BLiO3Zn (No. 9); DD-RSH-CAM with spin-orbit coupling; calculated DD-RSH-CAM minimum direct gap minus fundamental gap 0.30 eV
zinc platinum oxide (Zn15PtO16) (No. 8); r2SCAN meta-GGA; magnetic moment per atom 0.00 μ_B/atom
(1 0 0) Ge3P4 surface (No. 215); r2SCAN+rVV10; electron affinity E_ea calculated with a semilocal XC functional 4.99 eV; ionization potential (semilocal DFT) 5.32 eV
calcium copper molybdenum sulfide (Ca7Cu16MoS16) (No. 12); r2SCAN meta-GGA (remark: the magnetic order is undecided); maximum on-site magnetic moment 2.70 μ_B; magnetization 0.07 T; energy of the lowest non-ferromagnetic order relative to the ferromagnetic state 0.0 meV per magnetic atom